At the HSE06 on r²SCAN geometries level, an H on metal at an O vacancy holding one H (charge +1) in amorphous phase of In-Ga-Zn-O with 1:1:4 cation stoichiometry (remark: such values missed their lab check, which had only other elements; a learned potential made the glass; some sites include a lasting rearrangement of the glass) shows a magnitude of the ²H NQCC C_Q, 18-site average of 0.054 MHz, a minimum magnitude of the ²H quadrupolar coupling constant C_Q over 18 sites of 0.037 MHz, a largest ²H NMR quadrupolar coupling magnitude C_Q in a set of 18 sites of 0.098 MHz, a SD (1σ) of abs(C_Q) for ²H over 18 sites of 0.017 MHz, a site-averaged ²H quadrupolar coupling magnitude abs(C_Q) over 6 sites bonded to 1 Ga and 1 Zn of 0.065 MHz and a mean absolute value of C_Q(H-2) over the 3 sites bonded to 2 Zn of 0.048 MHz. At the binary-encounter-Bethe (BEB) theory on Hartree-Fock orbitals with an ωB97M-V threshold level, gaseous ScCl2(NMe2) (name: dichloro(dimethylamido)scandium) (remark: not checked against measurements) shows a total electron-impact ionization cross section at 10 eV of 0.174 Å², a total electron-impact ionization cross section at 12 eV of 0.486 Å², a total electron-impact ionization cross section at 15 eV of 2.31 Å², a total electron-impact ionization cross section at 20 eV of 6.26 Å², a total electron-impact ionization cross section at 30 eV of 11.6 Å² and a total electron-impact ionization cross section at 50 eV of 16.0 Å². At the r²SCAN+rVV10 level, a loss peak (mostly the antisymmetric C-H stretch of CH3 bonded to O) in the infrared difference spectrum (after less before, reacting groups only, field normal to the surface, 20 cm-1 line width) of the step O-Hf(OMe)3* + H2S → O-Hf(OMe)2(SH)* + MeOH (earlier: Hf(OMe)4 monomer binds at O-H and loses OMe as MeOH) on hydroxylated α-cristobalite SiO₂(101) (single silanols, 4.9 OH/nm²) (slab model with a cell area of 1.6 nm²) (remark: not checked against measurements; the product may have lower forms) shows an IIR lost per cell (one line of equal height) of 13 km/mol. At the DD-r²SCAN level, Y_Zr in hafnium zirconate (HfZrO₄) (Pc, monoclinic) (spin state with total moment 2 μB for defect charge +1 and 1 μB for defect charge 0) (remark: the same atoms are lower as another defect; the host also self-traps holes; such values missed their lab check) shows a vertical photoionisation energy for hole release from charge state +1 of 2.12 eV. At the HISS level, interstitial O atom in the vicinity of the a-Al₂O₃/a-InGa₃Zn₂O₈ interface (depth of 6.9 Å in amorphous InGa₃Zn₂O₈ from interface 2, 2 O neighbor(s) in charge state +2, 1 Ga and 2 In neighbor(s) in charge state -2) (remark: one site in one model; shallow levels aren't counted; includes a wider rearrangement of the stack; the defect moves or rebonds away from this site; its depth differs with its charge) shows a stable charge state at the VBM of amorphous InGa₃Zn₂O₈ of 2 e and a stable charge q with the Fermi energy at the amorphous InGa₃Zn₂O₈ conduction-band edge of -2 e. According to r²SCAN with semicore states, an O atom (bonded to 1 In, 1 Ga and 2 Zn at 1.89 to 2.18 Å) in amorphous phase of In-Ga-Zn-O with 2:1:3 cation stoichiometry (pristine structure from quench run 4) (remark: such values missed their lab check; a learned potential made the glass) has an oxygen-17 quadrupolar coupling C_Q of -2.79 MHz. At the LDA on PBEsol geometries level, randomly placed Hf atoms on Ta sites in elemental tantalum (Ta) (Im-3m, cubic) (defect-to-lattice-site ratio 3.0:100) shows a N(EF) of 1.3 states/(eV atom). According to r²SCAN with semicore states, an O atom (bonded to 3 Ga at 1.86 to 1.87 Å) in amorphous Ga-Zn-O with Ga:Zn = 5:1 (pristine structure from quench run 8) (remark: such values missed their lab check; a learned potential made the glass) has an oxygen-17 quadrupolar coupling C_Q of 5.20 MHz. At the DD-PBE0 on HSE06 geometries level, vanadium at the Zr position in monoclinic zirconium(IV) oxide (P2₁/c, monoclinic) (charge 0, spin 1/2, about C1 symmetry, nucleus: Zr with 7 O at 2.04 to 2.29 Å, 3.15 Å from the atom with the most spin) (remark: hardly checked against measurements for such a metal; the isotropic part is numerically unsure by about 3 MHz; the isotropic part lacks core polarization) shows an a_iso(⁹¹Zr) of -16.1 MHz. According to LAK on r²SCAN geometries, an In atom (neighbours O at 2.07, 2.07, 2.08, 2.09 and 2.18 Å; nearest metal Zn at 3.22 Å; 2.63 Å from the defect) at interstitial H (charge +1; as a hydroxyl; nearest metals Zn at 2.4 Å, In at 2.6 Å, In at 2.7 Å, In at 2.7 Å and Zn at 3.0 Å) in amorphous In-Zn-O with In:Zn = 2:1 (remark: such values missed their lab check, which had only other elements; a learned potential made the glass; includes a lasting rearrangement of the glass) has a C_Q(¹¹⁵In) of 170 MHz and an asymmetry parameter of the nuclear quadrupole interaction of 0.63. According to r2SCAN, K_Ga in monoclinic gallium sesquioxide (6-coordinate Ga site, mean Ga–O bond length 2.00 Å, spin-only moments 0 μB (charge 0) and 1 μB (charge -1)) (remark: one charge is never the lowest (negative U); from an extrapolated curve; such values missed their lab check) has a Franck–Condon shift dFC in charge state 0, from the geometry of charge state -1 of 1.72 eV, a Huang–Rhys factor S for relaxation in charge state 0 from the geometry of charge state -1 of 25, a Franck–Condon shift dFC in charge state -1, from the geometry of charge state 0 of 3.88 eV and a Huang–Rhys factor S for relaxation in charge state -1 from the geometry of charge state 0 of 130. According to r2SCAN, Sb_Mo in molybdenum hemicarbide (Mo₂C) (Pbcn, orthorhombic) (Δμi ≤ 0 and vacancy E_f ≥ 0 as the only bounds on the rich limits, no limits from other compounds) (remark: not checked against measurements) has a dissolution energy of Sb from bulk Sb (Mo-rich) of 4.08 eV and a dissolution energy of Sb from bulk Sb (C-rich) of 3.82 eV. According to harmonic transition-state theory on optB88-vdW//rev-vdW-DF2, Si₃H₈* + Br* ⟶ SiH₃SiH₂SiH₂* + HBr* over the Si-terminated tetragonal-phase WSi₂(112) slab precovered with 6.4 Br atoms per nm² (periodic surface cell of 1.24 square nanometres) (remark: the same calculation in rev-vdW-DF2 missed its lab check on clean surfaces' barriers; the surface itself rearranges; the layer rearranges into a lower form than its reference; the layer has a lower arrangement that the search missed; the barrier may be too high, as the path starts above the reactants' lowest state; the layer rearranges into a higher form than its reference, and a lower one may exist) has a log10 of the reverse rate coefficient in s⁻¹ per surface site at 300 °C, for unit coverages of the reacting species of 5.3. According to transition-state theory with Eckart tunneling on r²SCAN-D4//ωB97X-D3(BJ), the gas-phase protolysis Pt(CH3)(cod)(OH) + H2O → Pt(cod)(OH)2 + CH4 (cod: 1,5-cyclooctadiene) (remark: the same calculation in ωB97M-V missed its lab check on rates) has a log₁₀[k∞(100 °C)/(cm³ molec⁻¹ s⁻¹)] of -33.9, a log₁₀[k∞(200 °C)/(cm³ molec⁻¹ s⁻¹)] of -29.9, a log₁₀[k∞(300 °C)/(cm³ molec⁻¹ s⁻¹)] of -27.1 and a log₁₀[k∞(400 °C)/(cm³ molec⁻¹ s⁻¹)] of -25.1. According to PBEsol on HSE06 geometries, a Si vacancy (charge 0; 2.1 Å into the Si from the interface; nearest its centre are Si at 0.8 Å, Si at 2.1 Å and O at 2.2 Å) in a stack of SiO2 on Si(001) under 1.5% biaxial tension (remark: atoms' shifts narrowly missed their lab check; one small model of the interface; atoms move off their sites) has a Si 2p ΔBE due to the defect (initial state, single atom, r = 3.9 Å from the defect centre) of -0.30 eV, a Si 2p ΔBE due to the defect (initial state, single atom, r = 4.0 Å from the defect centre) of -0.15 eV, a Si 2p ΔBE due to the defect (initial state, single atom, r = 4.1 Å from the defect centre) of -0.14 eV, an initial-state Si 2p core-electron binding energy shift (ΔCEBE) induced by the defect on one atom lying 4.2 Å from its centre, the lower in value of 2 classes at that radius of -0.08 eV and an initial-state Si 2p core-level shift (CLS) in binding energy due to the defect for a single atom at 4.2 Å from its centre (higher in value of 2 inequivalent sites there) of 0.03 eV. At the ωB97M-V/SMD//B3LYP-D4 level, the third transition state in the aqueous oxidation of the Si-Si bond of SiF3-SiH3 (a cluster model of silicon) by H2O2 with F⁻ (3 further explicit waters, etchant at 1 mol/L, its parts already together, multistep oxidation; at this point: Si-O forms, Si-Si breaks, O-O breaks and H transfer) shows a WBI of the Si–Si bond to the leaving group of 0.64, an IAO charge on the central Si atom of 1.72 e and an IAO charge on the leaving Si of 0.26 e. At the optB88-vdW//rev-vdW-DF2 level, dmbd release from adsorbed Ru(dmbd)(CO)₃, Ru(dmbd)(CO)₃* → Ru(CO)₃* + dmbd*, on Ru(10-15) at a CO precoverage of 5.9 nm⁻² (1.69 nm² cell, dmbd: 2,3-dimethylbutadiene) (remark: the same calculation in rev-vdW-DF2 missed its lab check on clean surfaces' barriers; any barrier to entering the layer is left out; no saddle was found on the path) shows a barrier along the proposed path, relative to the gas-phase reactant of -3.21 eV. According to transition-state theory on RPBE with rev-vdW-DF2's prefactor, an individual Ni atom on an uncovered RuO₂(110) substrate (remark: the same calculation in r2SCAN+rVV10 missed its lab check on barriers; the slab's magnetism may be an artefact) has a per-path rate constant for hopping in the lowest-barrier direction at 25 °C of 2.3e+06 s⁻¹, a per-path rate constant for hopping in the lowest-barrier direction at 100 °C of 4.2e+07 s⁻¹, a per-path rate constant for hopping in the lowest-barrier direction at 250 °C of 1.2e+09 s⁻¹ and a per-path rate constant for hopping in the lowest-barrier direction at 400 °C of 7.3e+09 s⁻¹. According to ωB97X-D3(BJ), the transition state of the gas-phase ligand exchange Ir(hfac)(CO)2 + Zn(C2H5)2 → Ir(C2H5)(CO)2 + Zn(C2H5)(hfac) (singlet path; hfac: hexafluoroacetylacetonate) has a r_Zn–O (forming bond) of 2.93 angstrom and a MBO(Zn···O) for the bond being formed of 0.00. At the r2SCAN level, CdTe (F-43m) with Cl on 1.56% of the Te sites (2.3×10²⁰ cm⁻³) (periodic array of neutral dopants, at the undoped r2SCAN+rVV10 lattice) (remark: not checked against measurements) shows a (EF − E_CBM)_SOC − (EF − E_CBM)_noSOC for the rigid-band pristine host with the same number of electrons of 0.012 eV. According to r2SCAN, a Zn atom (with a share of the trapped electrons; neighbours O at 1.97, 2.03 and 2.12 Å; nearest metal Zn at 2.53 Å; 1.76 Å from the defect) at an O vacancy holding one H (charge -1; as H on metal; the missing O was bonded to 1 In, 1 Ga and 2 Zn; nearest metals Zn at 1.6 Å, Zn at 1.8 Å, Ga at 2.2 Å, In at 2.3 Å and Zn at 2.6 Å) in amorphous phase of In-Ga-Zn-O with 1:3:6 cation stoichiometry (remark: not checked against measurements; a learned potential made the glass; it may ionize in a larger cell; metals trap two of the electrons, and in HSE06 such forms are almost never as stable as charge +1; without the cell's charged background, about 0.2 eV higher per unit of positive charge; with the core hole its sign may differ) has an initial-state Zn 1s core-level shift (CLS) from the mean Zn binding energy in the defect-free film of 0.45 eV and a Zn 1s binding energy shift in the initial-state approximation, relative to the same atom without the defect of 0.29 eV. At the r²SCAN+rVV10 level, WZ ZnO(0001) between (0001)-oriented titanium plates with no voltage across them (N = 8 cation planes, hexagonal close-packed Ti strained to the film, monodomain) (remark: not checked against measurements) shows a mean out-of-plane polar cation–anion off-centring in the bulk material of 0.63 angstrom. According to ωB97X-D3(BJ), gaseous WO(OH)3F has an electric dipole moment of 3.08 D. At the PBEsol ΔSCF on r²SCAN+rVV10 geometries level, a C atom (bonded to 3 C and O) of intact adsorbed tBuOH on clean Si-Co-Si trilayer-terminated CoSi₂(111) (surface coverage 0.91 nm⁻²) (remark: its lab check passed, but had no case like this) shows a binding energy of the C 1s photoemission line (zero at the Fermi level, calibrated using one measured line) of 286.98 eV.